Ba₂Mg₆In (C2/m), (100) slab, 21.2 Å thick film by r²SCAN => work function 2.61 eV
HfZr₂Ru₃Co₃Al₃ (Imm2) by HSE06 => volume 14.3 Å³/atom
Ca₂NiWO₆ (P2₁/c), substitutional sulfur on the oxygen site (S_O) (site 3 of 3), 1/24 substitution by PBEsol => net spin moment of the cell 8 μB, largest spin moment on one atom 1.565 μB
Pt₆Cu₅Sb, (001) film, roughly 12 angstroms thick, using the ordered phase's crystallographic axes, outermost copper atoms replaced by nickel by PBEsol => magnetic moment 0.05 μB/atom
MgCd₂STe₂ (Cm) by HSE06+SOC => calculated widest gap near the Fermi level 1.520 eV, calculated gap between filled and empty levels 1.520 eV
PdAu₂ (R3̄m), (101̄1) slab, 8.6 Å thick film by r2SCAN+SOC => calculated band gap 0.00 eV
MgZr2Ir3 (P4/mmm), Pt substituting for Ir (next to 6 Ir, 4 Mg and 4 Zr), 1 in 12 by r2SCAN+rVV10 => density of states within about 0.4 eV of the Fermi level 0.489 states/eV per atom
Mg₃Pt₁₂Bi (P4/mmm), substitutional silver on the platinum site (Ag_Pt) (site 3 of 5), 1/24 substitution by PBEsol => substitution energy 0.53 eV
Ba2Sr2Bi2S (I4/mmm) by PET-OMat-S (machine-learned potential) => formation energy -1.25 eV/atom
inverse Heusler Mn₂FeAl (F4̄3m), (110) slab, 4.0 Å thick film by PBEsol (remark: doubtful) => mean distance to the nearest neighbour 2.283 Å, distance between the film's outermost nuclei 2.692 Å, shortest distance between two atoms 2.190 Å
Pt₂CuAl₂ (P4/mbm), substitutional gold on the platinum site (Au_Pt), 1/12 substitution by MACE-MPA-0 (machine-learned potential) => substitution energy 1.37 eV
NiSbO₂ (C222₁), (001) slab, 9.8 Å thick film by PET-OMat-S (machine-learned potential) => surface energy 0.73 J/m2
YTiNO₂ (I2₁2₁2₁), neutral titanium vacancy (V_Ti), 40-site supercell, all Δμ = 0 relative to the elemental phases by HSE06 (remark: doubtful: it includes the strain energy of another functional's geometry) => formation energy 8.52 eV
ordered Sc₀.₆₂₅Al₀.₃₇₅N (P2/m), substitutional carbon on the nitrogen site (C_N) (site 2 of 4), 1/16 substitution by r²SCAN => calculated widest gap near the Fermi level 0.426 eV, calculated gap between filled and empty levels 0.000 eV
Pb4SnS4Se (Cm), (010) surface, 6.3 Å film by HSE03 => ionization potential 4.40 eV
TeAsCl (P3m1), sheet, 3 layers thick by HISS (remark: doubtful) => work function 3.28 eV
MoAlB4 (Immm), S substituting for B, 1 in 16 by LDA => density of states within about 0.4 eV of the Fermi level 0.272 states/eV per atom
RhPtCu2 (P4/mmm), Ni substituting for Pt, 1 in 8 by r²SCAN (remark: doubtful: the cells may be in different spin or electronic states, so their differences needn't come from the stated change) => density of states within about 0.4 eV of the Fermi level 1.140 states/eV per atom, net spin moment of the cell 8.29 μB
Ti3CrMn4 (P4/mmm) by PBEsol => magnetic moment 0.10 μB/atom
HfTiCu (P4/mmm), (110) surface, 8.6 Å film by PET-MAD-S 1.6 (machine-learned potential) => surface energy 2.09 J/m2
Ag₂In (P6̄2m), substitutional aluminum on the indium site (Al_In) (site 1 of 2), 1/9 substitution by r2SCAN+SOC (remark: doubtful: it includes the strain energy of another functional's geometry) => substitution energy -0.04 eV
HfTi₂Se₆ (P3̄1m), sheet, 1L nanosheet by r2SCAN+D3(BJ) => mean distance to the nearest neighbour 2.575 Å, height between the outermost atoms 3.064 Å, lattice constant a 6.272 Å
Fe₂Pd₈Ag (C2/m), (100) slab, 13.2 Å thick film by PBEsol => density of states within about 0.2 eV of the Fermi level 0.784 states/eV per atom, spin polarisation near the Fermi level -38.27 %
WMo₂Se₃Te₃, sheet by HSE06 (remark: doubtful) => electron affinity 3.42 eV